According to r2SCAN with HSE06's shift, amorphous In69Zn31 oxide (remark: a learned potential made the glass) has a refractive index at 633 nm of 2.160. At the r2SCAN with HSE06's shift level, non-crystalline ZnO-Ga2O3-In2O3 (molar ratio 69.3:26.1:4.6) (remark: a learned potential made the glass) shows a refractive index at 633 nm of 1.980. According to r2SCAN with HSE06's shift, non-crystalline ZnO-In2O3 (molar ratio 88.9:11.1) (remark: a learned potential made the glass) has a refractive index at 633 nm of 2.147. At the r2SCAN with HSE06's shift level, non-crystalline SnO2–Al2O3–Ga2O3–ZnO (74.3 mol% SnO2, 15 mol% Al2O3, 4.8 mol% Ga2O3, 6 mol% ZnO) (remark: a learned potential made the glass) shows a refractive index at 633 nm of 1.977. According to r2SCAN with HSE06's shift, amorphous Al68Si20La12 oxynitride with 12% N (remark: a learned potential made the glass) has a refractive index at 633 nm of 1.753. At the r2SCAN with HSE06's shift level, non-crystalline SiO2–La2O3–MgO (60.2 mol% SiO2, 20.5 mol% La2O3, 19.3 mol% MgO) (remark: a learned potential made the glass) shows a refractive index at 633 nm of 1.753. According to r2SCAN with HSE06's shift, amorphous C90Si10 at 3.299 g/cm³ (remark: a learned potential made the glass; this method failed a lab check: refractive index) has a refractive index at 633 nm of 2.884. According to r2SCAN with HSE06's shift, amorphous Al88La12 oxide (remark: a learned potential made the glass) has a refractive index at 633 nm of 1.721.